[r2SCAN+rVV10] CsKGeSe2S [C2/m, no. 12]: electron density of states mass = 1.2 m_e, effective density of conduction states at 300 K = 3.2e+19 per cm³, distance to the next conduction band = 0.66 eV, hole mass = 2.2 m_e, hole density of states mass = 3.5 m_e, effective density of valence states at 300 K = 1.7e+20 per cm³
[r²SCAN] Na4TiS4 [P-42_1c, no. 114]: mean Bader basin volume (Na) = 10.1 Å³, mean Bader basin volume (Ti) = 10.2 Å³, mean Bader basin volume (S) = 38.8 Å³
[r²SCAN] BeS [R3m]: shear modulus = 70.0 GPa, Young's modulus = 169 GPa, Poisson ratio = 0.21, density = 2.36 g/cm³, hydrostatic bulk modulus = 97.5 GPa, universal anisotropy index = 0.27 [experiment: BeS (F-43m): bulk modulus = 105 GPa; BeS (cubic, F-43m): density = 2.36 g/cm³ (298 K)]
[r2SCAN shifted to the HSE06 gap] CsTaN2 [I-42d, no. 122]: refractive index at long wavelengths = 2.31, electronic permittivity = 5.36, refractive index at 589 nm = 2.47, birefringence at long wavelengths = 0.004, birefringence at 589 nm = 0.005, Abbe number = 10
[r²SCAN] U2N2S [P-3m1]: interband ε2 (3 eV) = 4.7, interband ε2 (5 eV) = 7.0
[r²SCAN] LiSr3TcO6 [R-3c]: energy above hull = 0.0 meV/atom, cohesive energy = 5.33 eV/atom, density = 5.14 g/cm³
[r2SCAN+rVV10] Cs2InI5 [I4mm, no. 107]: electrons per atom (filled shells, Cs 5p) = 6.0, band centre from the valence band top (filled shells, Cs 5p) = -7.52 eV, electrons per atom (filled shells, In 5s) = 1.1, band centre from the valence band top (filled shells, In 5s) = -5.53 eV, electrons per atom (filled shells, In 5p) = 1.7, electrons per atom (filled shells, I 5p) = 5.4
[r2SCAN+rVV10] C4H6F4O2 [P2_1/c, no. 14]: electrons per atom (filled shells, F 2p) = 5.3, band centre from the valence band top (filled shells, F 2p) = -4.63 eV
[r2SCAN+U shifted to the HSE06 gap] Mg3VO4 [P2/c, no. 13]: refractive index at 589 nm (perpendicular to the bc plane) = 1.84, refractive index at 589 nm (along b) = 1.86, refractive index at 589 nm (along c) = 1.90
[r²SCAN] BaMg2Ag2 [I4/mmm]: colour CIELAB (L*) = 88, colour CIELAB (a*) = -2, colour CIELAB (b*) = 4, colour CIELAB (C*) = 4
[r²SCAN] Sc2MnCo3 [P6_3/mmc, no. 194]: unscreened plasma energy of free electrons = 3.10 eV, lowest plasmon = 14.41 eV, plasmonic quality −ε1/ε2 at 633 nm = 0.12, sunlight absorbed by an opaque piece = 39 %, daylight through a 10 nm film = 20 %, width of hyperbolic range = 0.00 eV
[HSE06] C18H14Cl4CuN4O10 [P-1, no. 2]: calculated band gap = 2.09 eV